At the r²SCAN+rVV10 level, NO adsorbate on the (110) face of fluorinated rutile SnO2, 4.7 terminal F/nm² and 4.7 bridging F/nm² (undissociated, 0.78 molecules/nm²) (remark: the gap nearly closes, so it's sensitive to the cell and method) shows a smallest interatomic distance between non-bonded adsorbate N and surface F atoms of 2.26 Å and a maximum change in N–O bond length upon adsorption of -0.046 Å.